1. CsNa3P4O12·4H2O [Imm2]: r²SCAN mean phonon frequency (Cs) 50 cm-1, mean phonon frequency (Na) 192 cm-1, mean phonon frequency (H) 1697 cm-1, mean phonon frequency (P) 630 cm-1, mean phonon frequency (O) 472 cm-1